Simulation summary

RhPtTi$_{2}$ in P4/mmm | MS2 | DOS within ~0.2 eV of E$_{F}$: 1.093 states/eV per atom | average band velocity magnitude at E$_{F}$: 3.613 10⁵ m/s
L12 NbRu3 in Pm-3m, -1.6% biaxial strain in the (001) plane | PBE+D3(BJ) | DOS within ~0.2 eV of E$_{F}$: 1.092 states/eV per atom | average band velocity magnitude at E$_{F}$: 4.896 10⁵ m/s | energy relative to the unstrained structure: 9.121 meV atom⁻¹ | ⟨σ$_{∥}$⟩ (tension positive): -6.722 GPa
Ta$_{2}$V$_{2}$Se$_{3}$STe$_{4}$, 2D form, constrained to the Ta$_{2}$Nb$_{2}$Se$_{3}$STe$_{4}$ lattice | GGA-PBEsol | DOS within ~0.2 eV of E$_{F}$: 0.475 states/eV per atom | degree of spin polarisation around E$_{F}$: -10.37 % | largest on-site spin moment: 1.269 μB
CdPd$_{2}$ in Fd-3m | r²SCAN (remark: doubtful) | DOS within ~0.2 eV of E$_{F}$: 0.558 states/eV per atom
Li$_{4}$NiPdAs$_{4}$ in C2/m | rSCAN | DOS within ~0.2 eV of E$_{F}$: 0.171 states/eV per atom
LaI2, sheet, +0.8% biaxial strain in its plane | GGA-PBEsol | DOS within ~0.2 eV of E$_{F}$: 0.378 states/eV per atom | energy relative to the unstrained structure: 1.376 meV atom⁻¹ | average in-plane stress σ$_{2D}$ (+ tensile, − compressive): 0.563 N/m
AuBe5-type ZrNi$_{5}$ in F-43m | LDA | DOS within ~0.2 eV of E$_{F}$: 1.195 states/eV per atom | degree of spin polarisation around E$_{F}$: -26.27 % | largest on-site spin moment: 0.280 μB
SnRuPb₂O₆ in P4/mmm, tetragonal | PW91 | DOS within ~0.2 eV of E$_{F}$: 0.335 states/eV per atom | degree of spin polarisation around E$_{F}$: 5.79 % | largest on-site spin moment: 0.867 μB
Al$_{2}$B$_{2}$N$_{3}$As in R3m | r2SCAN+D4 | DOS within ~0.2 eV of E$_{F}$: 0.095 states/eV per atom
In$_{2}$NSb in R3m, ε = +1.5% along [11-20], all other strain components zero | GGA-PBE | DOS within ~0.2 eV of E$_{F}$: 0.313 states/eV per atom
ilmenite-type CoMnO$_{3}$, -1.6% equibiaxial strain in (0001) | GGA-PBEsol (remark: not the ground state) | DOS within ~0.2 eV of E$_{F}$: 0.836 states/eV per atom | degree of spin polarisation around E$_{F}$: -40.38 % | largest on-site spin moment: 2.699 μB | ⟨σ$_{∥}$⟩ (tension positive): -5.011 GPa
Cs$_{3}$Bi$_{2}$ in C2/c, uniaxially strained by +1% along [100] | GGA-PBEsol | DOS within ~0.2 eV of E$_{F}$: 1.167 states/eV per atom | energy relative to the unstrained structure: 0.103 meV atom⁻¹ | σ$_{uniaxial}$ (tensile > 0): 0.097 GPa